Simulation summary

## CsRu(NH3)6(ClO4)2Cl2 [R-3, No. 148]
r2SCAN+rVV10 results
bulk/shear modulus ratio: 2.97
longitudinal acoustic velocity: 3.61 km s⁻¹
transverse speed of sound: 1.74 km s⁻¹
mean sound velocity vm: 1.96 km s⁻¹
Debye temperature TD: 263 K
theoretical minimum κL: 0.81 W m⁻¹ K⁻¹